First-principles data

crystal, space group, case, theory, remark, result
gas-phase abstraction from Sn(CH3)4 by CF3 to form Sn(CH2)(CH3)3 and CHF3, -, -, ωB97X-D3(BJ), -, "entropy of activation at 298 K with respect to the free reactants (doublet channel, 1 bar standard state) -135.5 J/(mol K); ZPE correction to the doublet barrier height measured from the isolated reactants -11.0 kJ mol⁻¹"
titanium disilicide, Cmcm, "solute Cr atoms, chemical-potential range limited by precipitation of the pure elements or by vacancies forming spontaneously, without other compounds as competing phases", PBEsol on r2SCAN geometries, not checked against measurements, "activation energy for interstitial diffusion at equilibrium under Ti-rich conditions, referenced to the most stable site 4.85 eV; activation energy for interstitial diffusion at equilibrium under Si-rich conditions, referenced to the most stable site 5.31 eV"
Ir(CH2CHCH2)3* dissociation into Ir(CH2CHCH2)2* and CH2CHCH2* on Ir(111) with 5.6 preadsorbed CO per nm², -, 1.61 nm² surface supercell, harmonic transition-state theory on RPBE//rev-vdW-DF2, "the barrier may be too high, as the path starts above the reactants' lowest state; no saddle was found on the path; may be too fast, as any rise to the separated fragments isn't counted; the reactant is unbound in this method, so this means little", "log10(k_1/s⁻¹), forward step, T = 200 °C 3.5; log10(k_1/s⁻¹), forward step, T = 300 °C 5.3; log10(k_1/s⁻¹), forward step, T = 400 °C 6.6"
zirconium disilicide, Cmcm, "point defect C(i), other low-energy C position, 3 Si + 2 Zr coordination, distance to nearest ideal Si site 1.83 Å", r2SCAN+rVV10 on rescaled r2SCAN geometries, not checked against measurements, energy relative to the most stable r2SCAN site (C with 3 Si and 2 Zr neighbors) excluding zero-point energy 0.13 eV
hydroxylated monoclinic ZrO2(-111) surface (4.5 bridging OH/nm²), -, "surface Zr atom (bonded to 6 O; 1.3 Å below the adsorbate-free surface's top heavy atom) beside the adsorbed product of the step O-H* + (O)2Zr(C5H5)(NMe2)* → (O)3Zr(C5H5)* + HNMe2 (earlier: ZrCp(NMe2)3 binds at O-H and loses NMe2 as HNMe2, then the grafted group loses NMe2 as HNMe2 to another O-H), coverage 0.75 × 10¹⁴ cm⁻²", HSE06 ΔSCF on r2SCAN+rVV10 geometries, "its lab check passed, but had no case like this; the product may have lower forms; less sure for a transition metal in a compound", Zr 3d5/2 core-level shift with respect to the substrate line -0.07 eV
1 Sc_Mg + 1 N_O in 16-formula-unit rock-salt MgO, -, "stress-free I4mm structure, most stable ordering found, pseudocubic frame with a ≤ b ≤ c", PBEsol on r2SCAN+rVV10 geometries, not checked against measurements, site-averaged aa component of the Mg Born effective charge tensor 1.99 e; site-averaged b-axis Born effective charge of magnesium 1.99 e; mean Born effective charge Z*_cc of Mg 1.98 e; site-averaged aa component of the Sc Born effective charge tensor 3.16 e; site-averaged b-axis Born effective charge of scandium 3.16 e; mean Born effective charge Z*_cc of Sc 3.70 e
reaction Ni(CH2CHCH2)(Cp)* → Ni(CH2CHCH2)* + (Cp)* on Ni-terminated δ-Ni2Si(100) (axes b < a < c) precovered with 7.6 H per nm², -, 1.05 nm² surface supercell, rev-vdW-DF2, "this method missed its lab check on clean surfaces' barriers; the layer rearranges into a higher form than its reference, and a lower one may exist; an adsorbate's ring lies on the surface, and has nearly left its metal", activation energy (E_a) relative to the adsorbed reactant state 0.09 eV
h-BN, P63/mmc, "C on B's site, net spin 0 μB at charge +1 and 1 μB at charge 0", DD-r2SCAN, -, (0/+) donor level above the valence band 4.17 eV; (0/+) donor level below the conduction band 2.57 eV
near-interfacial H_i defect in a heterostructure of a-Al2O3 on bixbyite In2O3(001), -, "0.9 Å into the bixbyite In2O3 from interface 1, bonded to 1 O at charge +1, bonded to 1 Al + 1 In at charge -1", TASK, one site in one model; one charge is only metastable; includes a wider rearrangement of the stack; its depth differs with its charge; the same calculation in HSE06 missed its lab check, E_V-referenced ε(+1/0) of bixbyite In2O3 5.11 eV; E_V-referenced ε(+1/-1) of bixbyite In2O3 3.23 eV
Zr(CH3CH(CH2)CH3)Br3* → ZrBr3* + CH3CH(CH2)CH3* on the Al-terminated D0_23-ZrAl3(110) surface, -, -, r2SCAN+rVV10//rev-vdW-DF2, this method puts whole depositions too far uphill, reaction energy for separately adsorbed reactants and products 0.43 eV
a single Sb adatom at an A step (with a square microfacet) of Co(0001), -, -, transition-state theory on r2SCAN+rVV10 with RPBE's prefactor, this method missed its lab check on barriers, single-path rate of adatom descent at the step via the hopping mechanism at 25 °C 0.25 s⁻¹; single-path rate of adatom descent at the step via the hopping mechanism at 100 °C 90 s⁻¹; single-path rate of adatom descent at the step via the hopping mechanism at 250 °C 73000 s⁻¹; single-path rate of adatom descent at the step via the hopping mechanism at 400 °C 3e+06 s⁻¹
amorphous Ga-Zn-O with Ga:Zn = 5:1, -, "O atom (bonded to 3 Ga; 3.75 Å from the defect) at an O vacancy (charge 0; the missing O was bonded to 2 Ga and 1 Zn; nearest metals Ga at 1.6 Å, Ga at 1.7 Å, Zn at 2.6 Å, Ga at 3.0 Å and Ga at 3.3 Å)", HSE06 on r2SCAN geometries, such values missed their lab check; a learned potential made the glass, ¹⁷O quadrupole coupling constant (C_Q) 5.75 MHz